1. cubic Laves phase LuAl2 (space group Fd-3m): DFT-LDA volume 18.2 Å³ per atom
2. orthorhombic N5Nb4Zr (space group Immm): DFT (PBE) (remark: doubtful) mean distance to the nearest neighbour 2.196 Å, lattice constant c 15.93 Å